{"formula": "HfTiSe3Te", "sg": "Cm, #8", "xc": "DFT-LDA", "density of states within about 0.2 eV of the Fermi level [states/eV per atom]": 0.259}
{"formula": "ZrScTi2Ni8Zn4", "sg": "I4/mmm, #139", "xc": "DFT (r2SCAN)", "volume [Å³ per atom]": 13.0}
{"formula": "Ca2AgBiS4 (calcium silver bismuth sulfide)", "sg": "P2/m, #10", "xc": "DFT (r2SCAN)", "energy of formation [eV per atom]": -1.32}
{"formula": "WS3", "sg": "Pbcn", "case": "at 1 GPa", "xc": "DD-r2SCANH", "remark": "doubtful: the step to a band edge, which was taken from another method's bands, may not hold here", "calculated band gap [eV]": 1.22}